At the r²SCAN level, MnNi6Zn2 (space group Fmmm) shows a Mn 3d partial density of states at the Fermi level per eV per Mn atom of 0.20, a Ni 3d partial density of states at the Fermi level per eV per Ni atom of 0.99 and a Zn 3d partial density of states at the Fermi level per eV per Zn atom of 0.017.

At the r2SCAN+rVV10 level, Rb2Cu2VTe4 (space group C222) shows a Cu 3d partial density of states at the Fermi level per eV per Cu atom of 0.12, a V 3d partial density of states at the Fermi level per eV per V atom of 1.38, a Te 5s partial density of states at the Fermi level per eV per Te atom of 0.005 and a Te 5p partial density of states at the Fermi level per eV per Te atom of 0.20.